| formula | symmetry | case | method | remark | ²⁹Si isotropic hyperfine coupling constant [MHz] | anisotropic HF interaction constant b for ²⁹Si (defined by A∥ = a + 2b) [MHz] |
|---|---|---|---|---|---|---|
| 4H-SiC | P6_3mc | Ti dopant on a Si site next to an O dopant on a C site, 4H polytype, charge +1, spin 1/2, on the hexagonal site of C and the quasi-cubic site of Si, about Cs symmetry, nucleus: Si with 3 C at 1.83 to 1.86 Å and 1 O at 1.92 Å, 3.04 Å from the atom with the most spin | HSE06 | the isotropic part lacks core polarization | -8.76 | 0.17 |